First-principles data

Formula; Space group; Functional; Calculated band gap [eV]
CuIn₃P₂Se₂; P4̄m2; HSE06; 0.89